First-principles data

According to r2SCAN with spin–orbit coupling, holes in BaAl2Te4 (space group Cccm) has a thermopower S with 1e+18 carriers/cm³ at 900 K of 685 μV K⁻¹, a thermopower S with 1e+19 carriers/cm³ at 900 K of 486 μV K⁻¹, a thermopower S with 1e+20 carriers/cm³ at 900 K of 291 μV K⁻¹ and a thermopower S with 1e+21 carriers/cm³ at 900 K of 110 μV K⁻¹.
At the r2SCAN level, irarsite (IrAsS) (space group P213) shows a peak center of the strongest Raman line of 130 cm⁻¹, a % of total integrated Raman intensity in the dominant peak of 33, a scattering efficiency of the strongest Raman line of 820 ×10⁻⁹ per cm per sr, a total Raman scattering efficiency of 2500 ×10⁻⁹ per cm per sr and an orientationally averaged clamped-ion permittivity of 13.83.
According to r2SCAN, MgZrPd2Bi2 (space group I-42d) (at T = 600 K) has a cutoff frequency for 50% of the phonon heat transport of 37 cm⁻¹ and a cutoff frequency for 90% of the phonon heat transport of 71 cm⁻¹.
At the HSE06 with spin–orbit coupling level, holes in scheelite-type AgTcO4 (space group I41/a) shows a thermopower S with 1e+18 carriers/cm³ at room temperature of 771 μV K⁻¹, a thermopower S with 1e+19 carriers/cm³ at room temperature of 572 μV K⁻¹, a thermopower S with 1e+20 carriers/cm³ at room temperature of 375 μV K⁻¹ and a thermopower S with 1e+21 carriers/cm³ at room temperature of 181 μV K⁻¹.
According to r2SCAN, PtSnSe (space group Pca21) has an elastic tensor component C11 of 220 GPa, an elastic tensor component C12 of 67.1 GPa, an elastic tensor component C13 of 64.8 GPa, an elastic tensor component C22 of 222 GPa, an elastic tensor component C23 of 62.3 GPa and an elastic tensor component C33 of 223 GPa.
At the r2SCAN level, Sr2SnO(PO4)2 (space group C2/c) shows a root-mean-square displacement of Sr along one axis at 0 K of 0.043 Å, a root-mean-square displacement of Sn along one axis at 0 K of 0.031 Å, a root-mean-square displacement of P along one axis at 0 K of 0.040 Å and a root-mean-square displacement of O along one axis at 0 K of 0.059 Å.
At the r2SCAN with spin–orbit coupling level, holes in the valence band of Sr8PtSi2O14 (space group C2) (remark: The holes are so heavy that they may hop rather than move in bands, which the calculation assumes) shows a thermopower S with 1e+18 carriers/cm³ at room temperature of 728 μV K⁻¹, a thermopower S with 1e+19 carriers/cm³ at room temperature of 529 μV K⁻¹, a thermopower S with 1e+20 carriers/cm³ at room temperature of 330 μV K⁻¹ and a thermopower S with 1e+21 carriers/cm³ at room temperature of 117 μV K⁻¹.
At the r2SCAN level, hexagonal Ga2S3 (at T = 600 K) shows a 50% quantile of the κL-weighted phonon frequency distribution for a 100 nm grain size of 46 cm⁻¹ and a 90% quantile of the κL-weighted phonon frequency distribution for a 100 nm grain size of 84 cm⁻¹.
At the r2SCAN level, Sr2ZrSnO6 (space group P21/c) shows a vib. free energy (50 K) of 57 meV/atom, a vib. free energy (100 K) of 56 meV/atom, a vib. free energy (200 K) of 45 meV/atom, a vib. free energy (298 K) of 25 meV/atom, a vib. free energy (600 K) of -72 meV/atom and a vib. free energy (1000 K) of -256 meV/atom.
At the r2SCAN with spin–orbit coupling level, AgV3O8 (space group P21/m) (remark: The undoped crystal's own electrons and holes change the coefficient by 10 μV/K or more up to 10¹⁸ per cm³ at 600 K and up to 10²⁰ at 900 K, and the second set's often at heavier doping and lower temperature too. Those values, of which some even have their sign reversed, hang on the gap, and on giving electrons and holes the same relaxation time. r2SCAN usually makes a gap too narrow. HSE06 gives these bands a gap of 2.04 eV; The holes are so heavy that they may hop rather than move in bands, which the calculation assumes) shows a number density of carriers of each sign without doping at 600 K of 2.2e+17 per cm³ and a number density of carriers of each sign without doping at 900 K of 6.5e+18 per cm³.
According to r2SCAN, Bi2OS2 (space group Cmc21) has a frequency of the strongest IR mode of 97 cm⁻¹, a maximum IR mode intensity of 1862 km/mol, a total integrated IR intensity of 5665 km/mol and a largest ωLO among the polar modes of 490 cm⁻¹.
At the HSE06 with spin–orbit coupling level, holes in the valence band of Mg5CdS6 (space group C2/m) shows a thermopower S with 1e+18 carriers/cm³ at 900 K of 733 μV K⁻¹, a thermopower S with 1e+19 carriers/cm³ at 900 K of 535 μV K⁻¹, a thermopower S with 1e+20 carriers/cm³ at 900 K of 344 μV K⁻¹ and a thermopower S with 1e+21 carriers/cm³ at 900 K of 183 μV K⁻¹.
At the r2SCAN level, CuAuAl2O4 (space group P-6m2) shows a largest component of the Pockels tensor of 0.02 pm/V, a maximum electro-optic figure of merit n³r of 0.36 pm/V and a maximum n³r/ε with ε along the applied field of 0.03 pm/V.
According to r2SCAN with spin–orbit coupling, holes in ZrTiO4 (space group P2/c) has a thermopower S with 1e+18 carriers/cm³ at room temperature of 670 μV K⁻¹, a thermopower S with 1e+19 carriers/cm³ at room temperature of 473 μV K⁻¹, a thermopower S with 1e+20 carriers/cm³ at room temperature of 281 μV K⁻¹ and a thermopower S with 1e+21 carriers/cm³ at room temperature of 122 μV K⁻¹.
At the r2SCAN+rVV10 level, LiBiO2 (space group Ibam) (remark: has imaginary modes) shows a most negative phonon frequency of -107 cm⁻¹, an upper limit of the phonon spectrum of 742 cm⁻¹ and a zone-center wavenumber νLO of the highest longitudinal mode of 742 cm⁻¹.
At the r2SCAN+rVV10 level, InAlSb2 (space group P-4m2) shows an average on-site force constant of In of 120 N/m, an average on-site force constant of Al of 124 N/m and an average on-site force constant of Sb of 139 N/m.
At the r2SCAN with spin–orbit coupling level, electron transport in Ba2MgSeO6 (space group Fm-3m) shows a thermopower S with 1e+18 carriers/cm³ at 900 K of -502 μV K⁻¹, a thermopower S with 1e+19 carriers/cm³ at 900 K of -307 μV K⁻¹ and a thermopower S with 1e+20 carriers/cm³ at 900 K of -133 μV K⁻¹.
At the HSE06 with spin–orbit coupling level, Li2Si (space group R-3m) shows an intrinsic Seebeck coefficient at room temperature of -3 μV K⁻¹, an intrinsic Seebeck coefficient at 600 K of -5 μV K⁻¹ and an intrinsic Seebeck coefficient at 900 K of -7 μV K⁻¹.
At the r2SCAN+rVV10 level, AgGa5Se8 (space group P-42m) (at T = 300 K) shows a median vg (heat carriers, highest-κ direction) of 1.3 km/s and a median lifetime of heat-carrying phonons along the direction of highest thermal conductivity of 15 ps.
At the r2SCAN+rVV10 level, MgSn4Te5 (space group R-3m) (at 300 K) (remark: These force constants put the top of the spectrum at 202 cm⁻¹, where frozen waves give 222, so the fit is doubtful) shows a 50% quantile of the κL-weighted phonon frequency distribution for a 100 nm grain size of 46 cm⁻¹ and a 90% quantile of the κL-weighted phonon frequency distribution for a 100 nm grain size of 96 cm⁻¹.
According to r2SCAN, HfZr3O8 (space group P-1) has an upper limit of the phonon spectrum of 804 cm⁻¹, a zone-center wavenumber νLO of the highest longitudinal mode of 804 cm⁻¹, a mean vibrational frequency of 373 cm⁻¹, a Debye temperature from the mean phonon frequency of 716 K, a width of the widest forbidden frequency range between phonon bands of 0 cm⁻¹ and a zero-point energy of 69.4 meV/atom.
At the r2SCAN+rVV10 level, CaYBiSe4 (space group P2/m) shows a Ca rms displacement from equilibrium along a, ⟨u_a²⟩^(1/2), at 298 K of 0.113 Å, a root-mean-square displacement of calcium atoms along b at 298 K of 0.099 Å, a 298 K rms displacement ⟨u_c²⟩^(1/2) of calcium atoms of 0.098 Å, an Y rms displacement from equilibrium along a, ⟨u_a²⟩^(1/2), at 298 K of 0.088 Å, a root-mean-square displacement of yttrium atoms along b at 298 K of 0.085 Å and a 298 K rms displacement ⟨u_c²⟩^(1/2) of yttrium atoms of 0.104 Å.
According to r2SCAN+rVV10, MgTe (space group Pmmn) (at T = 300 K) has a median vg (heat carriers, highest-κ direction) of 1.3 km/s and a median lifetime of heat-carrying phonons along the direction of highest thermal conductivity of 14 ps.
At the r2SCAN level, AgScCr2O8·2H2O (space group P-1) shows an average phonon frequency of the Ag atoms of 78 cm⁻¹, an average phonon frequency of the Sc atoms of 262 cm⁻¹, an average phonon frequency of the Cr atoms of 439 cm⁻¹, an average phonon frequency of the O atoms of 420 cm⁻¹ and an average phonon frequency of the H atoms of 1608 cm⁻¹.